CaAs2 (space group C2/m) | SevenNet-0 (machine-learned potential) | volume 24.4 Å³ per atom
ordered Ta$_{0.25}$Nb$_{0.75}$VAl (space group Pmm2, No. 25) | LDA (remark: doubtful: it includes the strain energy of another functional's geometry) | energy of mixing from TaVAl and NbVAl in the Imma structure 1.500 meV/atom
NiAl4 (space group R-3m) | HISS | volume 14.5 Å³ per atom
NaInCl4 (space group I-4) | LDA (remark: without LO-TO splitting) | top optical phonon 327 cm⁻¹
SrAg$_2$Sn$_3$ (space group P6/mmm, No. 191) | HSE06 (remark: without LO-TO splitting) | top optical phonon 170 cm⁻¹
D022 TaPd$_3$, biaxial ε$_∥$ = -1.5%, (001) plane | r2SCAN | density of states within about 0.2 eV of the Fermi level 0.327 states/eV per atom | mean Fermi velocity 5.708 10⁵ m/s | energy relative to the unstrained cell 7.591 meV/atom | mean in-plane stress, positive in tension -5.481 GPa
Ba$_2$Ru$_2$RhAuB$_4$ (space group C222, No. 21) | r2SCAN | density 7.605 g/cm³ | mean distance to the nearest neighbour 2.348 Å | lattice constant a 5.560 Å | lattice constant b 11.58 Å | lattice constant c 5.560 Å | mean distance from the Ru site to its 4 nearest neighbours 2.134 Å
KLi$_4$CuO$_2$Se (space group P4/mmm, No. 123) | PBEsol+U | mean electron mass 0.72 electron masses
CuHf$_2$As$_3$ (space group P$\bar{4}$m2, No. 115) | HSE06 | volume 18.1 Å³ per atom
RuB (space group P6$_3$/mmc, No. 194) | r2SCAN | lowest optical phonon at the zone centre (negative if imaginary) 201.0 cm⁻¹
ordered GaAlTe$_{0.5}$S$_{1.5}$Se (space group P1, No. 1) | LDA (remark: doubtful: it includes the strain energy of another functional's geometry) | energy of mixing from GaAlS2Se and GaAlTe2Se in the Cm structure 14.45 meV/atom
ordered Mg$_{0.5}$Zn$_{0.5}$O (space group P$\bar{6}$m2, No. 187), uniaxial strain ∥ [1$\bar{1}$00]: +2.4%, transverse dimensions constant | HSE06 | calculated band gap 2.84 eV [experiment: Mg0.5Zn0.5O (alloy): band gap = 4.5 eV (film, metastable solid solution)]